Relaxed structures from a DFT study of these cases:
- a 2-atom Ni cluster on monolayer 1T-PtSe2
- a single Ni adatom on monolayer 1T-PtSe2
- a 3-atom Ni cluster on monolayer 1T-PtSe2
- a 4-atom Ni cluster on monolayer 1T-PtSe2
- a 5-atom Ni cluster on monolayer 1T-PtSe2
- a 6-atom Ni cluster on monolayer 1T-PtSe2

They can include metastable forms and reference structures, such as a clean host or a free molecule. Learned potentials proposed many of the starting structures, and made any amorphous part.

A slab (NiPt16Se32), relaxed in r2SCAN+rVV10:
49
Lattice="14.7368 0 0 7.3684 12.7624 0 0 0 21.2" pbc="T T F"
Se 5.526 5.328 1.939
Se 7.362 8.505 1.939
Se 18.429 8.503 1.939
Se 3.683 2.105 2.011
Se 7.369 2.103 2.012
Se 11.055 2.128 1.983
Se 14.735 2.128 1.984
Se 9.214 5.316 1.958
Se 12.895 5.316 1.984
Se 16.575 5.316 1.959
Se 11.072 8.519 2.012
Se 14.717 8.518 2.011
Se 9.23 11.711 2.013
Se 16.559 11.712 2.012
Se 20.264 11.703 1.958
Se 12.896 11.699 2.15
Pt 11.059 0.003 3.307
Pt 14.73 0.003 3.309
Pt 5.527 3.206 3.299
Pt 9.216 3.195 3.307
Pt 12.895 3.191 3.311
Pt 16.573 3.195 3.308
Pt 3.688 6.383 3.27
Pt 7.364 6.383 3.268
Pt 11.052 6.374 3.309
Pt 14.738 6.374 3.308
Pt 5.526 9.567 3.268
Pt 9.196 9.563 3.3
Pt 16.592 9.565 3.299
Pt 3.639 0.028 3.4
Pt 7.416 0.028 3.403
Pt 12.896 9.519 3.4
Se 12.894 1.062 4.632
Se 3.685 4.273 4.614
Se 7.368 4.274 4.614
Se 11.051 4.255 4.632
Se 14.738 4.255 4.633
Se 5.527 7.445 4.598
Se 9.193 7.434 4.615
Se 16.596 7.436 4.614
Se 7.35 10.625 4.615
Se 18.438 10.625 4.614
Se 1.784 1.098 4.675
Se 9.271 1.098 4.676
Se 12.895 7.377 4.675
Se 5.522 1.178 4.831
Se 10.954 10.578 4.828
Se 14.834 10.575 4.831
Ni 12.895 11.699 4.874

A slab (NiPt16Se32), relaxed in r2SCAN+rVV10:
49
Lattice="14.7368 0 0 7.3684 12.7624 0 0 0 21.2" pbc="T T F"
Se 3.684 2.216 1.913
Se 9.133 11.654 1.914
Se 12.972 11.655 1.913
Se 7.361 2.123 2.021
Se 11.053 2.129 2.028
Se 14.745 2.122 2.022
Se 5.534 5.33 2.01
Se 9.212 5.317 2.028
Se 12.893 5.317 2.028
Se 16.57 5.329 2.01
Se 7.362 8.495 2.01
Se 11.052 8.518 2.022
Se 14.743 8.495 2.01
Se 18.421 8.508 1.998
Se 16.593 11.699 2.01
Se 20.249 11.7 2.01
Pt 3.684 0 3.072
Pt 1.857 3.201 3.33
Pt 5.512 3.201 3.33
Pt 9.206 3.188 3.35
Pt 7.367 6.382 3.346
Pt 14.738 6.382 3.348
Pt 18.421 6.387 3.328
Pt 9.194 9.579 3.33
Pt 12.911 9.58 3.33
Pt 16.584 9.569 3.328
Pt 20.258 9.569 3.327
Pt 7.367 12.744 3.33
Pt 14.738 12.745 3.33
Pt 18.421 12.761 3.346
Pt 12.899 3.188 3.35
Pt 11.053 6.387 3.35
Se 1.918 1.021 4.629
Se 5.452 1.021 4.629
Se 11.053 10.721 4.629
Se 9.201 1.058 4.673
Se 12.904 1.058 4.674
Se 7.359 4.249 4.673
Se 14.747 4.248 4.674
Se 3.685 4.262 4.657
Se 11.053 4.254 4.673
Se 5.52 7.448 4.661
Se 16.584 7.448 4.662
Se 9.21 7.456 4.674
Se 12.894 7.456 4.674
Se 7.361 10.631 4.657
Se 14.744 10.632 4.657
Se 18.421 10.628 4.661
Ni 3.689 0 5.662

A slab (NiPt16Se32), relaxed in PBEsol:
49
Lattice="14.8016 0 0 7.4008 12.8186 0 0 0 21.2933" pbc="T T F"
Se 11.102 2.137 2.026
Se 14.8 2.136 2.026
Se 9.254 5.34 2.002
Se 12.951 5.34 2.026
Se 16.65 5.34 2.002
Se 5.55 5.351 1.986
Se 7.393 8.541 1.986
Se 18.511 8.54 1.986
Se 20.353 11.754 2.002
Se 3.698 2.113 2.055
Se 7.404 2.113 2.056
Se 11.123 8.555 2.056
Se 14.78 8.555 2.055
Se 9.269 11.765 2.056
Se 16.633 11.765 2.056
Se 12.952 11.75 2.2
Pt 11.109 0.003 3.321
Pt 14.794 0.003 3.323
Pt 5.551 3.219 3.312
Pt 9.257 3.21 3.322
Pt 12.952 3.205 3.321
Pt 16.646 3.21 3.321
Pt 3.704 6.412 3.285
Pt 7.397 6.412 3.284
Pt 11.1 6.401 3.323
Pt 14.803 6.401 3.321
Pt 5.551 9.61 3.284
Pt 9.239 9.607 3.312
Pt 16.664 9.607 3.312
Pt 3.65 0.029 3.419
Pt 7.451 0.029 3.421
Pt 12.952 9.556 3.419
Se 12.951 1.069 4.617
Se 3.701 4.29 4.598
Se 7.4 4.291 4.598
Se 11.101 4.272 4.617
Se 14.802 4.273 4.616
Se 5.551 7.478 4.586
Se 9.235 7.47 4.599
Se 16.667 7.47 4.598
Se 7.386 10.672 4.599
Se 18.517 10.673 4.598
Se 1.786 1.106 4.663
Se 9.316 1.106 4.663
Se 12.952 7.403 4.663
Se 5.55 1.178 4.812
Se 11.006 10.627 4.814
Se 14.896 10.627 4.812
Ni 12.951 11.75 4.838

A slab (NiPt16Se32), relaxed in rev-vdW-DF2:
49
Lattice="14.8747 0 0 7.4374 12.8819 0 0 0 21.3984" pbc="T T F"
Se 3.717 2.125 2.041
Se 7.438 2.123 2.042
Se 11.158 2.148 2.013
Se 14.873 2.148 2.014
Se 5.577 5.378 1.968
Se 9.3 5.366 1.988
Se 13.015 5.366 2.014
Se 16.731 5.366 1.988
Se 7.431 8.584 1.968
Se 11.176 8.599 2.042
Se 14.855 8.598 2.041
Se 18.602 8.582 1.968
Se 9.316 11.82 2.042
Se 16.714 11.821 2.042
Se 20.454 11.812 1.988
Se 13.016 11.809 2.181
Pt 11.163 0.003 3.338
Pt 14.868 0.003 3.34
Pt 5.578 3.236 3.33
Pt 9.303 3.225 3.338
Pt 13.015 3.221 3.342
Pt 16.728 3.225 3.339
Pt 3.722 6.443 3.301
Pt 7.434 6.443 3.298
Pt 11.155 6.434 3.34
Pt 14.876 6.434 3.339
Pt 5.578 9.657 3.298
Pt 9.283 9.653 3.331
Pt 16.748 9.654 3.33
Pt 3.673 0.028 3.432
Pt 7.485 0.028 3.435
Pt 13.017 9.608 3.432
Se 3.72 4.313 4.646
Se 7.437 4.314 4.646
Se 5.578 7.514 4.63
Se 9.279 7.504 4.647
Se 16.751 7.505 4.646
Se 7.419 10.725 4.647
Se 18.61 10.725 4.646
Se 1.801 1.108 4.708
Se 9.358 1.109 4.708
Se 13.015 1.072 4.664
Se 11.154 4.294 4.664
Se 14.876 4.295 4.665
Se 13.016 7.446 4.708
Se 5.574 1.19 4.865
Se 11.056 10.677 4.863
Se 14.973 10.674 4.865
Ni 13.016 11.809 4.909

A slab (Ni2Pt16Se32), relaxed in r2SCAN+rVV10:
50
Lattice="14.7368 0 0 7.3684 12.7624 0 0 0 21.2" pbc="T T F"
Se 11.096 8.553 1.832
Se 9.13 5.265 1.915
Se 12.992 5.263 1.932
Se 7.302 8.469 1.932
Se 9.222 11.803 1.947
Se 3.685 2.137 2.008
Se 7.37 2.115 2.045
Se 5.468 5.286 1.989
Se 16.594 5.311 2.003
Se 14.758 8.501 2.018
Se 18.413 8.516 2.039
Se 12.9 11.728 2.025
Se 11.059 2.146 2.072
Se 14.716 2.122 2.052
Se 16.592 11.709 2.058
Se 20.275 11.699 2.064
Pt 11.063 6.377 3.073
Pt 9.211 9.586 3.122
Pt 3.681 0.025 3.347
Pt 1.843 3.191 3.337
Pt 5.514 3.184 3.346
Pt 7.315 6.347 3.289
Pt 14.754 6.364 3.332
Pt 18.409 6.376 3.346
Pt 12.889 9.569 3.299
Pt 0.021 0.006 3.366
Pt 7.372 0.002 3.375
Pt 11.065 0.01 3.387
Pt 9.196 3.21 3.361
Pt 12.911 3.211 3.378
Pt 5.536 9.555 3.354
Pt 16.581 9.574 3.369
Se 9.218 7.403 4.543
Se 12.816 7.425 4.6
Se 7.478 10.564 4.65
Se 11.026 10.575 4.626
Se 1.853 1.075 4.684
Se 5.524 1.065 4.692
Se 9.217 1.083 4.705
Se 12.909 1.07 4.718
Se 3.675 4.25 4.667
Se 7.348 4.261 4.666
Se 14.757 4.265 4.683
Se 11.044 4.404 4.664
Se 5.526 7.427 4.663
Se 16.573 7.442 4.683
Se 14.716 10.621 4.68
Se 18.439 10.631 4.698
Ni 10.968 6.678 5.693
Ni 9.62 9.198 5.718

A slab (Ni2Pt16Se32, net moment 2 μB), relaxed in r2SCAN+rVV10:
50
Lattice="14.7368 0 0 7.3684 12.7624 0 0 0 21.2" pbc="T T F"
Se 18.415 8.608 1.87
Se 16.611 11.684 1.905
Se 20.246 11.701 1.913
Se 7.335 2.149 2.026
Se 11.051 2.144 1.963
Se 14.766 2.143 2.025
Se 5.516 5.267 2.04
Se 9.208 5.319 1.995
Se 12.896 5.318 1.995
Se 16.588 5.275 2.037
Se 7.374 8.498 1.96
Se 11.052 8.503 1.989
Se 14.729 8.498 1.966
Se 9.24 11.718 2.022
Se 12.866 11.714 2.021
Se 3.686 2.114 2.136
Pt 20.259 9.588 3.247
Pt 11.054 0 3.256
Pt 9.213 3.195 3.316
Pt 12.891 3.193 3.316
Pt 7.366 6.381 3.318
Pt 11.053 6.381 3.318
Pt 14.738 6.38 3.321
Pt 18.423 6.452 3.264
Pt 9.208 9.565 3.31
Pt 12.896 9.564 3.314
Pt 16.582 9.584 3.254
Pt 14.761 12.755 3.281
Pt 22.085 12.755 3.295
Pt 5.549 3.182 3.442
Pt 16.555 3.185 3.432
Pt 11.055 12.722 3.426
Se 9.228 1.046 4.604
Se 12.875 1.049 4.612
Se 11.054 4.252 4.639
Se 9.204 7.447 4.635
Se 12.901 7.445 4.637
Se 5.515 7.489 4.596
Se 16.588 7.487 4.605
Se 7.346 10.627 4.609
Se 14.761 10.63 4.609
Se 18.423 10.642 4.578
Se 7.408 4.274 4.685
Se 14.699 4.271 4.683
Se 11.05 10.571 4.677
Se 5.616 0.946 4.847
Se 1.757 0.963 4.841
Se 3.676 4.382 4.799
Ni 3.695 2.079 5.152
Ni 3.747 3.596 6.843

A slab (Ni2Pt16Se32, net moment 2 μB), relaxed in r2SCAN+rVV10:
50
Lattice="14.7368 0 0 7.3684 12.7624 0 0 0 21.2" pbc="T T F"
Se 3.677 2.128 1.991
Se 7.343 2.113 1.976
Se 11.077 2.112 1.976
Se 14.747 2.125 1.989
Se 5.537 5.311 2.019
Se 9.21 5.346 1.976
Se 12.882 5.311 2.016
Se 16.579 5.322 2.011
Se 7.363 8.514 1.991
Se 11.056 8.518 1.989
Se 14.74 8.506 2.011
Se 18.416 8.505 2.011
Se 9.209 11.698 1.982
Se 12.893 11.692 1.992
Se 16.578 11.712 2.02
Se 20.265 11.691 1.991
Pt 9.212 3.191 3.229
Pt -0.001 0 3.312
Pt 3.683 -0.001 3.31
Pt 7.354 0.007 3.333
Pt 11.067 0.006 3.332
Pt 1.843 3.189 3.325
Pt 5.525 3.175 3.333
Pt 12.898 3.174 3.329
Pt 3.688 6.379 3.338
Pt 7.381 6.391 3.332
Pt 11.04 6.392 3.329
Pt 14.733 6.379 3.336
Pt 5.527 9.572 3.324
Pt 9.21 9.571 3.312
Pt 12.894 9.573 3.325
Pt 16.578 9.576 3.338
Se 1.842 1.056 4.638
Se 7.374 10.638 4.638
Se 11.046 10.639 4.638
Se 5.51 1.054 4.657
Se 9.21 1.074 4.694
Se 12.908 1.056 4.656
Se 3.686 4.246 4.656
Se 7.377 4.248 4.694
Se 14.736 4.246 4.654
Se 11.047 4.251 4.693
Se 5.533 7.45 4.656
Se 12.887 7.448 4.654
Se 16.578 7.445 4.657
Se 9.21 7.46 4.656
Se 14.731 10.641 4.657
Se 18.429 10.639 4.656
Ni 9.217 3.197 5.803
Ni 9.267 3.236 7.952

A slab (Ni2Pt16Se32), relaxed in r2SCAN+rVV10:
50
Lattice="14.7368 0 0 7.3684 12.7624 0 0 0 21.2" pbc="T T F"
Se 3.683 2.238 1.836
Se 14.719 2.135 1.941
Se 16.597 5.324 1.898
Se 5.535 5.383 1.888
Se 7.368 8.518 1.936
Se 18.437 8.516 1.913
Se 7.371 2.075 2.004
Se 11.034 2.133 1.975
Se 9.22 5.333 1.98
Se 12.867 5.324 1.97
Se 14.71 8.529 1.966
Se 9.225 11.714 1.991
Se 16.512 11.734 2.032
Se 20.245 11.713 1.957
Se 11.066 8.564 2.117
Se 12.858 11.654 2.183
Pt 5.525 3.233 3.21
Pt 16.586 3.207 3.232
Pt 18.423 6.403 3.235
Pt 11.034 0.011 3.305
Pt 14.708 0.023 3.281
Pt 3.639 0.159 3.255
Pt 9.201 3.195 3.304
Pt 12.884 3.196 3.288
Pt 7.371 6.405 3.273
Pt 11.046 6.382 3.341
Pt 14.748 6.362 3.256
Pt 9.167 9.611 3.34
Pt 16.582 9.58 3.278
Pt 20.263 9.581 3.272
Pt 7.355 0.002 3.43
Pt 12.953 9.471 3.465
Se 3.689 4.277 4.542
Se 12.88 1.074 4.612
Se 11.044 4.243 4.632
Se 14.755 4.248 4.585
Se 7.343 4.275 4.591
Se 16.586 7.442 4.575
Se 5.517 7.457 4.586
Se 9.18 7.464 4.645
Se 18.424 10.628 4.605
Se 1.768 1.067 4.691
Se 9.232 1.095 4.675
Se 12.954 7.305 4.683
Se 7.369 10.695 4.671
Se 5.423 1.204 4.765
Se 14.774 10.594 4.81
Ni 9.903 11.43 4.899
Ni 12.618 11.686 4.856
Se 11.395 9.996 5.611

A slab (Ni2Pt16Se32), relaxed in r2SCAN+rVV10:
50
Lattice="14.7368 0 0 7.3684 12.7624 0 0 0 21.2" pbc="T T F"
Se 7.304 2.094 1.892
Se 11.137 2.083 1.923
Se 9.216 5.426 1.907
Se 3.664 2.105 2.036
Se 14.74 2.137 2.036
Se 5.528 5.329 1.992
Se 16.568 5.314 2.036
Se 7.37 8.543 1.976
Se 11.065 8.503 2.027
Se 14.73 8.503 2.038
Se 18.418 8.501 2.012
Se 9.212 11.701 2.004
Se 12.829 11.674 2.007
Se 16.608 11.688 1.989
Se 20.297 11.679 1.988
Se 12.876 5.305 2.051
Pt 9.208 3.203 3.07
Pt 5.526 3.19 3.307
Pt 3.687 6.379 3.34
Pt 7.38 6.41 3.303
Pt 5.534 9.568 3.324
Pt 9.212 9.577 3.326
Pt 16.583 9.572 3.343
Pt 18.469 12.743 3.318
Pt 7.379 12.755 3.332
Pt 14.728 12.754 3.272
Pt 12.885 3.168 3.362
Pt 16.575 3.188 3.365
Pt 11.029 6.387 3.353
Pt 14.726 6.375 3.365
Pt 12.887 9.568 3.361
Pt 11.028 12.746 3.37
Se 9.258 1.154 4.584
Se 7.428 4.23 4.591
Se 12.909 1.041 4.67
Se 1.827 1.06 4.694
Se 5.558 1.129 4.708
Se 10.942 4.202 4.662
Se 14.723 4.249 4.696
Se 3.698 4.255 4.669
Se 5.537 7.443 4.653
Se 12.884 7.435 4.696
Se 16.581 7.444 4.673
Se 9.193 7.46 4.655
Se 7.373 10.631 4.655
Se 11.041 10.623 4.686
Se 18.433 10.629 4.66
Se 14.742 10.668 4.654
Ni 9.064 3.106 5.693
Ni 7.479 1.134 5.82

A slab (Ni2Pt16Se32), relaxed in r2SCAN+rVV10:
50
Lattice="14.7368 0 0 7.3684 12.7624 0 0 0 21.2" pbc="T T F"
Se 11.124 8.549 1.804
Se 12.999 5.244 1.919
Se 9.136 5.276 1.926
Se 7.294 8.464 1.923
Se 9.2 11.825 1.92
Se 3.691 2.14 2.008
Se 7.372 2.115 2.044
Se 14.726 2.121 2.043
Se 5.494 5.299 2.006
Se 16.594 5.315 2.007
Se 14.75 8.502 2.026
Se 18.412 8.516 2.043
Se 12.896 11.713 2.028
Se 11.057 2.14 2.07
Se 16.587 11.704 2.063
Se 20.276 11.696 2.069
Pt 11.075 6.382 3.058
Pt 9.222 9.589 3.056
Pt 3.671 0.02 3.332
Pt 1.846 3.192 3.337
Pt 5.519 3.188 3.347
Pt 7.342 6.367 3.314
Pt 14.749 6.359 3.331
Pt 18.415 6.376 3.346
Pt 12.881 9.563 3.317
Pt 0.019 0.01 3.374
Pt 7.365 0 3.375
Pt 11.06 0.005 3.389
Pt 9.195 3.21 3.363
Pt 12.913 3.203 3.375
Pt 5.535 9.549 3.361
Pt 16.577 9.569 3.373
Se 12.81 7.403 4.603
Se 9.233 7.463 4.588
Se 10.974 10.582 4.605
Se 1.856 1.077 4.68
Se 5.512 1.062 4.687
Se 9.21 1.078 4.706
Se 12.903 1.069 4.72
Se 3.679 4.251 4.67
Se 7.355 4.267 4.675
Se 14.757 4.259 4.68
Se 11.042 4.391 4.656
Se 5.53 7.428 4.674
Se 16.571 7.434 4.686
Se 7.481 10.559 4.655
Se 14.714 10.621 4.69
Se 18.433 10.627 4.705
Ni 10.961 6.522 5.652
Ni 9.285 9.437 5.652

A slab (Ni2Pt16Se32, net moment 1.5 μB), relaxed in r2SCAN+rVV10:
50
Lattice="14.7368 0 0 7.3684 12.7624 0 0 0 21.2" pbc="T T F"
Se 18.423 8.606 1.877
Se 16.605 11.69 1.903
Se 20.241 11.689 1.906
Se 7.336 2.143 2.022
Se 11.052 2.145 1.959
Se 14.767 2.144 2.022
Se 5.515 5.278 2.037
Se 9.206 5.318 1.994
Se 12.898 5.319 1.993
Se 16.591 5.277 2.038
Se 7.377 8.499 1.965
Se 11.053 8.502 1.988
Se 14.73 8.5 1.962
Se 9.244 11.717 2.026
Se 12.861 11.716 2.025
Se 3.683 2.111 2.136
Pt 11.053 -0.001 3.25
Pt 9.213 3.191 3.314
Pt 12.891 3.193 3.314
Pt 7.366 6.382 3.321
Pt 11.052 6.379 3.316
Pt 14.739 6.382 3.319
Pt 18.422 6.454 3.275
Pt 9.211 9.563 3.315
Pt 12.896 9.563 3.312
Pt 16.583 9.587 3.253
Pt 20.262 9.586 3.256
Pt 14.757 12.752 3.287
Pt 22.086 12.753 3.289
Pt 5.55 3.186 3.429
Pt 16.552 3.185 3.433
Pt 11.053 12.723 3.436
Se 9.229 1.043 4.605
Se 12.875 1.046 4.606
Se 11.051 4.249 4.637
Se 9.206 7.444 4.638
Se 12.899 7.444 4.636
Se 5.519 7.489 4.607
Se 16.586 7.491 4.605
Se 7.347 10.628 4.612
Se 14.76 10.627 4.609
Se 18.422 10.645 4.578
Se 7.406 4.271 4.682
Se 14.696 4.274 4.681
Se 11.054 10.568 4.681
Se 1.748 0.972 4.843
Se 5.623 0.964 4.843
Se 3.682 4.37 4.795
Ni 3.693 2.075 5.153
Ni 3.738 3.591 6.842

A slab (Ni2Pt16Se32), relaxed in r2SCAN+rVV10:
50
Lattice="14.7368 0 0 7.3684 12.7624 0 0 0 21.2" pbc="T T F"
Se 9.297 5.272 1.842
Se 7.362 2.11 1.94
Se 11.068 2.135 1.893
Se 14.763 2.133 1.913
Se 12.945 5.304 1.886
Se 16.593 5.311 1.941
Se 3.691 2.106 1.967
Se 5.547 5.32 1.994
Se 11.011 8.536 2.005
Se 14.753 8.511 1.978
Se 9.207 11.63 2.037
Se 12.889 11.683 1.98
Se 16.572 11.673 1.968
Se 20.275 11.665 1.97
Se 18.469 8.489 2.104
Se 7.321 8.498 2.177
Pt 9.231 3.189 3.224
Pt 12.919 3.184 3.219
Pt 11.082 6.362 3.22
Pt 11.045 0.02 3.254
Pt 1.852 3.184 3.28
Pt 5.533 3.156 3.292
Pt 3.692 6.326 3.336
Pt 7.482 6.265 3.263
Pt 14.757 6.372 3.27
Pt 12.893 9.563 3.306
Pt 16.576 9.566 3.337
Pt 11.053 12.743 3.313
Pt 7.376 12.759 3.291
Pt 14.738 12.753 3.286
Pt 9.207 9.56 3.429
Pt 20.204 9.661 3.455
Se 11.078 4.241 4.538
Se 5.532 1.044 4.618
Se 1.837 1.07 4.616
Se 9.215 1.087 4.581
Se 12.894 1.081 4.574
Se 14.738 4.241 4.582
Se 12.9 7.412 4.592
Se 16.577 7.41 4.641
Se 14.724 10.636 4.631
Se 3.743 4.236 4.685
Se 7.342 4.191 4.698
Se 11.09 10.638 4.679
Se 18.337 10.75 4.674
Se 9.281 7.304 4.77
Se 7.346 10.673 4.806
Ni 5.643 6.001 4.9
Ni 7.203 8.258 4.859
Se 5.119 8.01 5.576

A slab (Ni2Pt16Se32), relaxed in PBEsol:
50
Lattice="14.8016 0 0 7.4008 12.8186 0 0 0 21.2933" pbc="T T F"
Se 7.327 2.101 1.914
Se 9.259 5.462 1.945
Se 11.199 2.086 1.959
Se 5.552 5.359 2.034
Se 7.408 8.579 2.019
Se 16.681 11.74 2.034
Se 20.39 11.731 2.03
Se 3.672 2.108 2.083
Se 14.803 2.147 2.087
Se 12.93 5.326 2.106
Se 16.638 5.335 2.085
Se 11.114 8.54 2.078
Se 14.792 8.542 2.091
Se 18.498 8.54 2.056
Se 12.884 11.727 2.063
Se 9.26 11.754 2.056
Pt 9.25 3.219 3.046
Pt 5.548 3.205 3.31
Pt 7.412 6.439 3.317
Pt 5.561 9.61 3.336
Pt 9.254 9.618 3.345
Pt 7.412 12.811 3.348
Pt 14.79 12.813 3.276
Pt 18.555 12.796 3.334
Pt 12.94 3.18 3.386
Pt 16.646 3.201 3.387
Pt 3.702 6.409 3.354
Pt 11.076 6.414 3.378
Pt 14.791 6.403 3.386
Pt 12.944 9.61 3.388
Pt 16.656 9.616 3.361
Pt 11.076 12.803 3.4
Se 9.298 1.168 4.54
Se 7.472 4.236 4.552
Se 10.97 4.208 4.634
Se 5.56 7.478 4.637
Se 9.23 7.492 4.646
Se 7.404 10.676 4.642
Se 14.809 10.725 4.64
Se 18.518 10.674 4.646
Se 12.968 1.042 4.66
Se 1.831 1.064 4.688
Se 5.59 1.141 4.685
Se 3.718 4.274 4.65
Se 14.787 4.268 4.687
Se 12.94 7.467 4.688
Se 16.656 7.478 4.66
Se 11.087 10.668 4.682
Ni 9.099 3.113 5.663
Ni 7.517 1.142 5.78

A slab (Ni2Pt16Se32), relaxed in rev-vdW-DF2:
50
Lattice="14.8747 0 0 7.4374 12.8819 0 0 0 21.3984" pbc="T T F"
Se 7.372 2.112 1.918
Se 9.302 5.48 1.937
Se 11.242 2.099 1.956
Se 5.582 5.382 2.022
Se 7.441 8.622 1.997
Se 18.592 8.581 2.037
Se 9.301 11.81 2.031
Se 12.951 11.784 2.044
Se 16.76 11.803 2.024
Se 20.487 11.79 2.01
Se 3.692 2.121 2.067
Se 14.881 2.16 2.066
Se 12.995 5.351 2.088
Se 16.723 5.357 2.068
Se 11.169 8.586 2.052
Se 14.865 8.583 2.069
Pt 9.294 3.236 3.093
Pt 5.576 3.22 3.332
Pt 7.449 6.475 3.334
Pt 5.589 9.659 3.347
Pt 14.861 12.876 3.307
Pt 1.855 3.216 3.406
Pt 13.007 3.194 3.399
Pt 3.721 6.44 3.368
Pt 14.865 6.435 3.397
Pt 11.132 6.45 3.385
Pt 9.298 9.666 3.353
Pt 13.007 9.656 3.398
Pt 16.739 9.661 3.371
Pt 7.447 12.874 3.356
Pt 11.13 12.863 3.406
Pt 18.647 12.859 3.355
Se 9.343 1.168 4.611
Se 7.497 4.269 4.616
Se 13.035 1.047 4.707
Se 1.84 1.063 4.73
Se 5.61 1.147 4.742
Se 11.041 4.242 4.69
Se 3.737 4.298 4.701
Se 14.86 4.291 4.732
Se 5.586 7.517 4.684
Se 9.279 7.532 4.69
Se 13.006 7.503 4.731
Se 16.738 7.515 4.706
Se 7.442 10.731 4.686
Se 11.14 10.719 4.721
Se 18.608 10.722 4.693
Se 14.882 10.767 4.685
Ni 9.146 3.137 5.74
Ni 7.548 1.145 5.869

A slab (Ni2Pt16Se32), relaxed in PBEsol:
50
Lattice="14.8016 0 0 7.4008 12.8186 0 0 0 21.2933" pbc="T T F"
Se 7.395 2.134 2.027
Se 11.101 2.14 1.993
Se 14.808 2.134 2.029
Se 9.245 5.348 2.034
Se 12.957 5.348 2.034
Se 7.411 8.546 2.027
Se 11.101 8.549 2.046
Se 14.792 8.545 2.027
Se 18.502 8.553 2.013
Se 16.691 11.714 1.954
Se 20.315 11.715 1.955
Se 3.699 2.108 2.141
Se 5.535 5.343 2.074
Se 16.668 5.342 2.075
Se 9.294 11.767 2.079
Se 12.908 11.766 2.078
Pt 9.256 3.2 3.31
Pt 12.946 3.201 3.311
Pt 7.405 6.415 3.343
Pt 11.101 6.407 3.331
Pt 14.798 6.415 3.344
Pt 9.256 9.613 3.344
Pt 12.947 9.613 3.344
Pt 16.654 9.619 3.3
Pt 20.35 9.62 3.3
Pt 14.82 12.8 3.284
Pt 18.502 12.81 3.268
Pt 22.184 12.801 3.285
Pt 5.586 3.21 3.382
Pt 16.615 3.209 3.386
Pt 18.503 6.467 3.374
Pt 11.102 12.797 3.457
Se 9.263 1.048 4.576
Se 12.939 1.049 4.577
Se 7.438 4.281 4.643
Se 11.101 4.263 4.613
Se 14.762 4.282 4.645
Se 5.568 7.513 4.643
Se 9.255 7.475 4.631
Se 12.948 7.475 4.631
Se 16.635 7.513 4.643
Se 7.383 10.686 4.603
Se 14.82 10.686 4.602
Se 18.502 10.694 4.59
Se 3.702 4.308 4.694
Se 11.101 10.635 4.686
Se 1.712 1.064 4.804
Se 5.689 1.065 4.801
Ni 3.701 2.047 5.103
Ni 3.74 3.704 6.723

A slab (Ni2Pt16Se32), relaxed in rev-vdW-DF2:
50
Lattice="14.8747 0 0 7.4374 12.8819 0 0 0 21.3984" pbc="T T F"
Se 3.713 2.222 1.917
Se 9.204 11.748 1.935
Se 7.458 2.129 2.02
Se 14.865 2.139 2.022
Se 11.16 2.154 2.039
Se 5.566 5.435 2.043
Se 18.593 8.585 2.033
Se 13.098 11.756 1.952
Se 16.769 11.787 2.013
Se 20.424 11.787 2
Se 9.3 5.377 2.07
Se 13.013 5.381 2.069
Se 16.745 5.401 2.068
Se 7.446 8.579 2.055
Se 11.16 8.611 2.086
Se 14.868 8.579 2.068
Pt 11.141 12.877 3.095
Pt 1.859 3.221 3.335
Pt 5.577 3.234 3.305
Pt 14.919 12.848 3.349
Pt 18.601 12.876 3.35
Pt 22.29 12.855 3.332
Pt 9.299 3.217 3.374
Pt 13.018 3.219 3.37
Pt 7.438 6.449 3.394
Pt 14.875 6.446 3.399
Pt 11.156 6.454 3.402
Pt 18.596 6.473 3.406
Pt 5.575 9.657 3.356
Pt 9.279 9.679 3.385
Pt 13.031 9.682 3.397
Pt 16.746 9.656 3.361
Se 1.914 1.03 4.617
Se 5.517 0.988 4.609
Se 9.311 1.065 4.691
Se 13.02 1.064 4.683
Se 3.677 4.226 4.743
Se 7.411 4.273 4.687
Se 11.158 4.29 4.707
Se 14.882 4.279 4.702
Se 5.584 7.532 4.72
Se 9.298 7.53 4.731
Se 13.014 7.53 4.733
Se 16.731 7.532 4.729
Se 7.414 10.742 4.688
Se 14.905 10.734 4.704
Se 18.6 10.735 4.686
Se 11.145 10.863 4.694
Ni 3.715 0.165 5.75
Ni 4.642 2.55 5.877

A slab (Ni3Pt16Se32, net moment 2 μB), relaxed in r2SCAN+rVV10:
51
Lattice="14.7368 0 0 7.3684 12.7624 0 0 0 21.2" pbc="T T F"
Se 7.377 2.182 1.9
Se 5.631 5.253 1.861
Se 9.231 5.313 1.947
Se 3.666 2.123 1.973
Se 11.081 2.11 2.014
Se 14.724 2.117 2.035
Se 16.529 5.333 2.019
Se 7.353 8.533 2.002
Se 11.053 8.509 2.035
Se 18.436 8.508 1.952
Se 9.188 11.698 2.018
Se 12.889 11.671 1.991
Se 16.592 11.717 1.957
Se 20.249 11.689 2.048
Se 12.912 5.328 2.067
Se 14.699 8.479 2.059
Pt 7.38 0.029 3.25
Pt 3.742 6.346 3.208
Pt 3.681 0.001 3.314
Pt 5.537 3.187 3.261
Pt 9.215 3.196 3.279
Pt 16.577 3.192 3.33
Pt 7.388 6.367 3.261
Pt 11.043 6.371 3.344
Pt 9.196 9.571 3.342
Pt 16.585 9.576 3.259
Pt 11.036 0.001 3.354
Pt 12.895 3.186 3.366
Pt 14.74 6.388 3.439
Pt 5.514 9.55 3.352
Pt 12.878 9.582 3.383
Pt 22.096 12.757 3.364
Se 5.543 1.076 4.6
Se 9.18 1.086 4.618
Se 3.721 4.262 4.589
Se 7.372 4.251 4.585
Se 5.539 7.384 4.592
Se 9.187 7.43 4.648
Se 1.857 1.068 4.657
Se 12.881 1.057 4.692
Se 11.03 4.246 4.661
Se 14.748 4.233 4.708
Se 16.738 7.447 4.726
Se 7.354 10.62 4.682
Se 18.351 10.611 4.707
Se 11.024 10.659 4.674
Se 14.7 10.732 4.699
Se 12.817 7.512 4.804
Ni 16.296 9.493 5.829
Ni 14.796 7.66 5.888
Ni 15.262 8.924 7.702
